DFT results

Formula; Case; Method; Remark; Result
α-alumina; Al vacancy neighboring a C-on-Al substitution, minimum-energy configuration at every charge state; DD-r2SCAN; not checked against measurements; "relaxation volume (charge -2, Fermi level at the valence band top) 5.8 Å³; relaxation volume (charge -2, Fermi level at the conduction band bottom) -10.3 Å³; slope of the formation energy with tensile biaxial strain in the (001) plane (charge -2, Fermi level at the valence band top) -174 meV/%; slope of the formation energy with tensile strain under uniaxial stress along [100] (charge -2, Fermi level at the valence band top) -61 meV/%"
A-type lanthanum oxide; Si-on-La substitution neighboring a N-on-O substitution, charge 0, on the O site with 4 La at 2.37 to 2.45 Å, atom: O with 1 Si at 1.68 Å and 3 La at 2.64 to 2.73 Å, 1.7 Å from the defect; HSE06 ΔSCF on r2SCAN geometries; such values missed their lab check; "core-level O 1s binding-energy shift (relative to the same site in the perfect crystal) 0.81 eV; core-level O 1s binding-energy shift (relative to the mean over O's sites in the perfect crystal) 0.94 eV"
amorphous In-Ga-Zn-O (In:Ga:Zn = 4:1:1); "O atom (bonded to 4 In; 3.15 Å from the defect) at interstitial H (charge -1; as a hydroxyl; nearest metals Zn at 2.3 Å, In at 2.6 Å, In at 2.6 Å, Zn at 2.9 Å and In at 3.0 Å)"; HSE06 on r2SCAN geometries; "such values missed their lab check; a learned potential made the glass; it may ionize in a larger cell; metals trap two of the electrons, and in HSE06 such forms are almost never as stable as charge +1"; quadrupole coupling C_Q of ¹⁷O -2.51 MHz
hydroxylated monoclinic HfO2(-111) with terminal and bridging OH densities of 2.3 and 2.3 nm⁻² respectively; "band of the bend of OH bonded to two Hf (mixed with the antisymmetric Hf-O stretch of O bonded to three Hf; the 3rd highest in wavenumber of 4 such; one mode per cell) at the reacting site after the step O-HfCl3* + H2O → O-HfCl2(OH)* + HCl (earlier: HfCl4 binds at O-H and loses Cl as HCl), lateral cell size 1.3 nm²"; r2SCAN+rVV10; "not checked against measurements; the product may have lower forms"; infrared intensity (per cell, field normal to the surface) 0.0 km/mol
single Sb adatom on the Ir(100) surface; -; r2SCAN+rVV10; -; "distance to the nearest Ir atom (at the easiest hop's saddle) 2.54 Å; height above the clean surface's outermost atom (at the easiest hop's saddle) 2.14 Å; Bader charge (at the easiest hop's saddle) 0.58 e; magnitude of its Hirshfeld spin moment (at the easiest hop's saddle) 0.00 μB"
bare β-Si3N4(0001); N atom (bonded to 2 C and Si) of intact adsorbed SiH(NMe2)3, coverage 0.67 per nm²; PBEsol ΔSCF on r2SCAN+rVV10 geometries; "not checked against measurements; the surface is metastable, as it has a lower form; at best metastable, as a reacted form is lower"; core-level N 1s binding-energy shift (relative to N bonded to 2 C and Si in gaseous SiH(NMe2)3) 1.01 eV
the reaction Si3H8* + F* → SiH3SiH2SiH2* + HF* on Si-terminated tetragonal MoSi2(112) precovered with 14.5 F per nm²; 1.24 nm² cell; r2SCAN+rVV10//rev-vdW-DF2; "the same calculation in rev-vdW-DF2 missed its lab check on clean surfaces' barriers; the surface itself rearranges; the layer rearranges into a lower form than its reference; the layer has a lower arrangement that the search missed; the barrier may be far too high, as the path may not begin at the reactant's lowest pose; the layer rearranges into a higher form than its reference, and a lower one may exist; may include a further rebuilding of the surface"; activation barrier from the separately adsorbed reactants 3.66 eV
amorphous In-Ga-Zn-O (In:Ga:Zn = 1:1:2); O atom (bonded to 1 Ga and 2 Zn at 1.84 to 1.97 Å), melt-quench model no. 7, without defects; r2SCAN with semicore states; "such values missed their lab check; a learned potential made the glass"; quadrupole coupling C_Q of ¹⁷O 5.02 MHz